Calculated properties

formula	system	theory	remark	result
gas-phase dissociative ionization e⁻ + SbMe2(OSiMe3) → SbMe(OSiMe3)⁺ + CH3 + 2 e⁻	-	B2GP-PLYP-D3(BJ)//ωB97X-D3(BJ)	not checked against measurements	thermodynamic energy threshold E_thr at 0 K 9.48 eV
α-quartz SiO₂(10-10) at 7.6 vicinal silanol groups/nm²	etch step (*O)3SiF + HF(g) → (*O)2SiF2 + *OH (HF breaking the Si-O back bond, with a neighbouring group of the surface as the proton's relay), in-plane cell area of 1.31 nm²	HSE06-D3(BJ)//r2SCAN+rVV10 with a CCSD(T) cluster correction	not checked against measurements	binding energy of the reactant to the surface (negative if bound) -0.63 eV; reaction energy ΔEr (product relative to isolated reactants) -0.31 eV